When a (010)-oriented CoPTe surface (P21/c) (14.4 Å slab) is calculated with PET-OMat-S (machine-learned potential), the specific surface energy is 0.83 J/m2. We ran PBEsol on MgPt2Ga (Fmmm) and found that its volume is 14.8 A^3/atom. We ran r²SCAN on the point defect V_In⁰ (6-fold site) in BaIn4Sb2 (C2/m) (relative to the pure elements, supercell of 28 atoms) (remark: doubtful: it includes the strain energy of another functional's geometry) and found that its formation energy E_f is 0.38 eV. We ran PBEsol on In substituting for Zr in SrZrO3 (Pnma) (1 in 8) and found that its net spin magnetization integrated over the cell is 1 μ_B and its largest single-site spin moment (m_max) is 0.104 μ_B. When BaSr2CaSb2O (I4mm) is calculated with LDA, the vt (polycrystal) is 2.239 km s⁻¹ and the elastic Debye temperature θD is 240.2 K. When a (001)-oriented LaSeO3F surface (P21/m) (20.1 Å slab) is calculated with HSE06, the calculated smallest direct gap is 5.564 eV. When the point defect K_Cs in CsReF8 (P4/nmm) (sublattice concentration 1/4) is calculated with HSE06, the lattice parameter a is 7.857 Å, the c lattice constant is 5.402 Å, the average nearest-neighbor distance at the 12-coordinate dopant site is 3.165 Å and the change in cell volume per atom is -2.716 %. When the point defect Al_Sb⁰ (site 5 of 6) in InGa4AlSb6 (Pm) (relative to the pure elements, supercell of 24 atoms) is calculated with LDA (remark: doubtful: it includes the strain energy of another functional's geometry), the formation energy E_f is 1.39 eV. When rhombohedral BaTiO3 (R3m) is calculated with HSE06, the calculated largest eigenvalue gap in the neighborhood of the Fermi level is 3.810 eV and the calculated energy separation between the highest filled and lowest empty states is 3.810 eV. In the lab, BaTiO3 (P4mm) shows a band gap of 3.05 eV (ceramic, 298 K). When Au2Rh2Ge2Se5S3 (Cm) is calculated with HSE06, the volume is 20.2 A^3/atom. We ran TASK on MoTlOI4 (C2) (remark: not the ground state; doubtful) and found that its electron effective mass m* is 2.58 m_0. We ran r2SCAN+SOC on CaPtZn3 (Cmcm) (remark: doubtful: it includes the strain energy of another functional's geometry) and found that its enthalpy of formation is -0.50 eV atom⁻¹. We ran PBEsol on a (101)-oriented Ag9Cu surface (P4/m) (13.5 Å slab) and found that its specific surface energy is 1.27 J/m2. When the point defect P_N (site 1 of 6) in YSc3In2N6 (P3m1) (sublattice concentration 1/24) is calculated with N12, the calculated largest eigenvalue gap in the neighborhood of the Fermi level is 0.329 eV and the calculated energy separation between the highest filled and lowest empty states is 0.329 eV. We ran PBEsol on TaRuFeAl (F-43m) and found that its K0 is 248 GPa. We ran PET-OMat-S (machine-learned potential) on Au substituting for Co in VIrCoGa (F-43m) (1 in 8) and found that its substitution energy is 1.45 eV. We ran r²SCAN on ordered Ga0.8Al0.2As (Cm) and found that its volume is 22.8 A^3/atom. We ran HSE06 on the point defect Pd_In in In2S3 (R-3c) (25% Pd doping) (remark: doubtful: the cells may be in different spin or electronic states, so their differences needn't come from the stated change) and found that its calculated largest eigenvalue gap in the neighborhood of the Fermi level is 1.062 eV and its calculated energy separation between the highest filled and lowest empty states is 0.000 eV. Experimentally, undoped In2S3 (β, I41/amd) has a band gap of 2.0 eV. We ran PET-OMat-S (machine-learned potential) on the point defect V_Nb⁰ in a sheet of Nb3Br8 (supercell of 33 atoms, under bromine-rich conditions) and found that its formation energy E_f is -2.20 eV. We ran HSE06 on As substituting for P in a sheet of P (1 in 48) and found that its substitution energy is 0.12 eV. We ran r²SCAN on the point defect V_B⁰ in Cr5B2Ge (I4/mcm) (32-atom supercell) and found that its density of states N(E) averaged over approximately EF ± 0.4 eV is 0.936 states/eV per atom. We ran PBEsol on the point defect Fe_Co in Ru2CoCu2Al5 (P4mm) (sublattice concentration 1/4) and found that its substitution energy is 0.37 eV. We ran r2SCAN+SOC on the point defect Si_Au⁰ (next to 3 Au) in Ba2Au3Si (Pmm2) (24-atom supercell) and found that its density of states N(E) averaged over approximately EF ± 0.4 eV is 0.507 states/eV per atom. We ran PET-OMat-S (machine-learned potential) on TaPd5Al4 (P4/mmm) and found that its C44 is 89.23 GPa, its Voigt-Reuss-Hill Poisson ratio ν_VRH is 0.369, its polycrystalline longitudinal elastic wave velocity vl is 4.880 km s⁻¹, its vt (polycrystal) is 2.225 km s⁻¹ and its elastic Debye temperature θD is 303.4 K. When the point defect Ga_In in La2InGe2 (P4/mbm) (sublattice concentration 1/6) is calculated with r²SCAN, the density of states N(E) averaged over approximately EF ± 0.4 eV is 0.435 states/eV per atom. When the point defect Pd_Au in Hf4Pt3Au (Pm) (sublattice concentration 1/4) is calculated with HSE06 (remark: doubtful: it includes the strain energy of another functional's geometry), the substitution energy is -0.55 eV. We ran PET-OMat-S (machine-learned potential) on Ti4NiGaN2 (P-6m2) and found that its Hill-averaged shear modulus GH is 83.40 GPa, its polycrystalline Young's modulus (Hill) is 213.4 GPa, its C11 is 281.0 GPa, its C12 is 91.85 GPa, its C13 is 110.7 GPa and its C33 is 263.2 GPa. We ran rev-vdW-DF2 on a two-dimensional crystal of PtS2 (R-3m) (1L) (remark: doubtful) and found that its mh* (harmonic average over directions) is 0.796 m_0. When the point defect V_Ag⁰ (4-fold site) in BaAg2Al2 (P4/nmm) (30-atom supercell) is calculated with HSE06, the density of states N(E) averaged over approximately EF ± 0.4 eV is 0.463 states/eV per atom. We ran PBEsol on Ag8Sb (I4/mmm) and found that its C33 is 129.4 GPa, its C44 is 42.63 GPa, its Voigt-Reuss-Hill Poisson ratio ν_VRH is 0.388, its polycrystalline longitudinal elastic wave velocity vl is 3.734 km s⁻¹, its vt (polycrystal) is 1.596 km s⁻¹ and its elastic Debye temperature θD is 207.0 K. When Cs2AsBr5 (I4mm) is calculated with HSE06, the calculated largest eigenvalue gap in the neighborhood of the Fermi level is 3.478 eV and the calculated energy separation between the highest filled and lowest empty states is 3.478 eV. We ran rVV10 on a two-dimensional crystal of LiCrBr4 (P2/m) (3L) and found that its cleavage energy is 0.31 J/m2.